Calculated properties

At the r²SCAN+U level, RbFeSiO4 [P63, #173] shows a mass density of 3.44 g/cm3 and an energy above the lowest-energy combination of other phases of -20 meV per atom.